{"formula": "ZnGeAs2", "sg": "R3m", "xc": "HSE06", "density of states within about 0.2 eV of the Fermi level [states/eV per atom]": 0.063}
{"formula": "CsCaLaCl6", "sg": "P312", "xc": "LDA", "remark": "doubtful: it relaxed to a cell whose proportions differ from the given one's by over 8%", "computed band gap [eV]": 5.2}
{"formula": "Ti5Mo", "sg": "P4/mmm, #123", "xc": "AM05", "volume [Å³/atom]": 16}
{"formula": "chromium monoboride", "sg": "Cmcm, #63", "case": "shear strain of +2.25% between the [001] and [010] directions", "xc": "HSE06", "density of states within about 0.2 eV of the Fermi level [states/eV per atom]": 0.411, "mean Fermi velocity [10⁵ m/s]": 4.960, "energy relative to the unstrained cell [meV/atom]": 3.222, "shear stress [GPa]": 5.646}
{"formula": "V2Sn", "sg": "I4/mmm, #139", "case": "under biaxial strain of +1% in the (100) plane", "xc": "r²SCAN", "volume [Å³/atom]": 16}
{"formula": "Sn3Si11", "sg": "R3m, #160", "xc": "r²SCAN", "remark": "doubtful: the gap is so narrow that the bands may be inverted", "mean electron mass [m_e]": 0.28}
{"formula": "4H-zinc monosulfide", "case": "+2% uniaxial deformation along [11-20], cell otherwise fixed", "expt.": "unstrained ZnS (4H, P63mc): band gap = 3.85 eV", "xc": "GGA-PBEsol", "computed band gap [eV]": 2.0}
{"formula": "ZnTe", "sg": "F-43m", "case": "+2.25% shear strain between [110] and [001]", "xc": "r²SCAN", "mean distance to the nearest neighbour [Å]": 2.637, "shortest distance from Te to its first shell of neighbours [Å]": 2.637, "longest distance from Te to its first shell of neighbours [Å]": 2.657}
{"formula": "ordered Mg0.25Cd0.5Hg0.25Se", "sg": "I-42m, #121", "xc": "OFR2", "volume [Å³/atom]": 28}
{"formula": "CuYCl4", "sg": "I-4, #82", "xc": "r²SCAN", "static permittivity": 6}
{"formula": "SrGaB2O6", "sg": "R-3, #148", "case": "under biaxial strain of -0.5% in the (0001) plane", "xc": "r²SCAN", "volume [Å³/atom]": 11}
{"formula": "CsAg2RhF6", "sg": "R-3, #148", "xc": "TASK", "remark": "doubtful", "hole mass (harmonic mean over directions) [m_e]": 8.660}
{"formula": "SrAgI3Br3", "sg": "P1, #1", "xc": "SOGGA", "energy of formation [eV/atom]": -0.9}
{"formula": "Hf2Nb2CN3", "sg": "P4mm", "xc": "PET-OMAD-S (machine-learned potential)", "energy of formation [eV/atom]": -1.4}
{"formula": "Mg2CdS2Se", "sg": "Cmc2_1, #36", "xc": "r²SCAN", "energy of formation [eV/atom]": -1.3}
{"formula": "calcium trisulfide", "sg": "Aea2, #41", "case": "under biaxial strain of -2.25% in the (001) plane, other dimensions fixed", "xc": "GGA-PBEsol", "computed smallest direct gap [eV]": 0.648}
{"formula": "HgInI", "sg": "F-43m", "xc": "r²SCAN", "mean electron mass [m_e]": 0.36}
{"formula": "AuS2I", "sg": "C222_1, #20", "xc": "rev-vdW-DF2", "computed smallest direct gap [eV]": 0.731}
{"formula": "K3BAsP", "sg": "Cc, #9", "xc": "MACE-MPA-0 (machine-learned potential)", "bulk modulus [GPa]": 19}
{"formula": "RbTlI2O6", "sg": "Pm, #6", "xc": "HSE12s", "computed band gap [eV]": 4.2}
{"formula": "SrAlPdGe2", "sg": "I-4m2", "xc": "BLYP", "energy of formation [eV/atom]": -0.6}
{"formula": "LuCoH6", "sg": "R-3m, #166", "xc": "LDA", "static permittivity": 49}
{"formula": "La2PdCuGe2", "sg": "P-6m2, #187", "xc": "HSE06", "volume [Å³/atom]": 23}
{"formula": "A15 Nb3Te", "xc": "MS-PBEl", "density of states within about 0.2 eV of the Fermi level [states/eV per atom]": 0.536}